Computed values

formula	theory	remark	thermochemical threshold energy at 0 K [eV]
ZrCl2(NSi2H6)⁻/ZrCl3(NSi2H6) DEA channel (gas phase, Cl atom loss with anion rearrangement)	PBE0-D3(BJ)//ωB97X-D3(BJ)	not checked against measurements	3.72
gas-phase negative ion formation via e⁻ + SiFClBr → SiClBr + F⁻	r²SCAN-D4//ωB97X-D3(BJ)	not checked against measurements	1.60